Computed values

compound  space group  functional  average DOS within approximately ±0.4 eV of the Fermi level [states/eV per atom]
ZrTi3N4  Imma  PW91  0.423